Calculated properties

At the r²SCAN level, LiPt2Cu (Cmmm) shows an E_form of -0.4 eV per atom.

According to r²SCAN+U, Mg4Co2GeO8 (P4/nmm) has an E_form of -2.4 eV per atom.

According to r²SCAN+rVV10, FeTeI (Pmn21) has an E_form of -0.1 eV per atom.

According to r²SCAN+U, La2NiGaO6 (P21/c) has an E_form of -2.7 eV per atom.

At the r²SCAN level, Mn2ScMoO6 (P1) shows an E_form of -2.4 eV per atom.

At the r²SCAN+rVV10 level, Tl2CdTe4 (I-4) shows an E_form of -0.2 eV per atom.

According to r²SCAN, V5Se4 (I4/m) has an E_form of -0.9 eV per atom.

At the PBE level, laffittite (AgHgAsS3) shows an E_form of -0.1 eV per atom.

At the r²SCAN level, Th2Ru3Ga (R-3m) shows an E_form of -0.5 eV per atom.

At the r²SCAN level, ScGa2 (P6/mmm) shows an E_form of -0.6 eV per atom.

At the r²SCAN+rVV10 level, lead sulphate (I41/a) shows an E_form of -1.6 eV per atom. Experiment gives PbSO4 (anglesite, Pnma) a formation enthalpy of -919.94 kJ/mol (298 K).

At the r²SCAN+rVV10 level, TaWTe4 (Pmn21) shows an E_form of -0.3 eV per atom.

According to r²SCAN+rVV10, Lu2MgSe4 (Fd-3m) has an E_form of -1.9 eV per atom.

At the PBE level, ReMnB (Pnma) shows an E_form of -0.3 eV per atom.

According to r²SCAN, Cs3FeS3 (P63/m) has an E_form of -1.1 eV per atom.

According to r²SCAN, LaRhPb (P-62m) has an E_form of -0.8 eV per atom.

At the r²SCAN+rVV10 level, NbSiSe4Br4 (P-1) shows an E_form of -0.7 eV per atom.

According to r²SCAN, LiSn (R-3m) has an E_form of -0.3 eV per atom. As measured, LiSn (ζ) has a formation enthalpy of -70.2 kJ/mol.

According to r²SCAN, silver tantalate (Pnma) has an E_form of -2.2 eV per atom.

According to r²SCAN, HfTa2B6 (P63/mmc) has an E_form of -0.8 eV per atom.

According to r²SCAN+rVV10, Rb3Mn6As5 (P4mm) has an E_form of -0.6 eV per atom.

According to PBE, Sc2CoCuGa2 (P21/m) has an E_form of -0.5 eV per atom.

According to r²SCAN, Li2Mn3O4 (P-4) has an E_form of -1.8 eV per atom.

At the r²SCAN level, La2Cd7Sn2Bi9 (Cm) (nonmagnetic calculation) shows an E_form of -0.2 eV per atom.

According to r²SCAN+rVV10, Lu3RhO6 (R3) has an E_form of -3.1 eV per atom.

According to r²SCAN+D4, sulfurous dichloride (Pnma) has an E_form of -0.7 eV per atom.

At the r²SCAN level, α-molybdenum(III) chloride shows an E_form of -1.2 eV per atom. When it is measured, the formation enthalpy is -403.3 kJ/mol (α, 298.15 K).

At the PBE level, Li3Y3GaAl2 (P-62m) shows an E_form of -0.3 eV per atom.

According to PBE, thallium(I) hexafluoroantimonate (R-3) has an E_form of -2.3 eV per atom.

According to r²SCAN+rVV10, bismuth orthoborate (R3) has an E_form of -2.0 eV per atom.

At the PBE level, BeCdSi2P4 (I-42m) shows an E_form of -0.2 eV per atom.

At the PBE level, zinc molybdenum oxide (P63mc) shows an E_form of -1.9 eV per atom. In experiments on ZnMoO4 (P-1), the formation enthalpy is -1139.7 kJ/mol.